Simulation summary

clean (100) facet of the cubic polymorph of TaN (distorted structure), surface Ta atom (bonded to 5 N, and to 2 C of the adsorbate; 0.6 Å below the adsorbate-free surface's top heavy atom) beside intact adsorbed thiophene, areal coverage of 0.65 per square nanometer / r²SCAN+rVV10 (remark: the thin slab distorts; the surface is metastable, as it has a lower form) / Ta-N bond length (min) 2.19 Å / distance from Ta to its farthest bonded N neighbor 2.32 Å / shortest Ta–C bond length to the adsorbate 2.71 Å / longest Ta–C bond length to the adsorbate 2.72 Å